{"compound": "ordered ScIn0.5Ga2Al0.5As4", "space_group": "Pm, no. 6", "method": "HSE06", "calculated density [g/cm3]": 4.596, "average nearest-neighbour interatomic distance [Å]": 2.492, "lattice constant a [Å]": 6.833, "unit-cell edge length b [Å]": 4.100, "c [Å]": 14.31, "angle β between the conventional lattice vectors a and c [deg]": 90.16}
{"compound": "ordered ScZr0.5Ti1.5NbC4", "space_group": "C2/m, no. 12", "method": "r2SCAN", "calculated density [g/cm3]": 5.565, "average nearest-neighbour interatomic distance [Å]": 2.222, "lattice constant a [Å]": 8.983, "unit-cell edge length b [Å]": 8.962, "c [Å]": 6.350, "angle β between the conventional lattice vectors a and c [deg]": 134.9}
{"compound": "ordered SnSe0.25S0.75Te", "space_group": "Cm, no. 8", "method": "r²SCAN+rVV10", "calculated density [g/cm3]": 5.621, "average nearest-neighbour interatomic distance [Å]": 2.728, "lattice constant a [Å]": 12.52, "unit-cell edge length b [Å]": 8.071, "c [Å]": 8.214, "angle β between the conventional lattice vectors a and c [deg]": 124.3}
{"compound": "ordered BiSe1.75S0.25", "space_group": "Cm, no. 8", "method": "HSE06+D3", "calculated density [g/cm3]": 7.153, "average nearest-neighbour interatomic distance [Å]": 2.563, "lattice constant a [Å]": 16.61, "unit-cell edge length b [Å]": 4.140, "c [Å]": 12.09, "angle β between the conventional lattice vectors a and c [deg]": 127.5}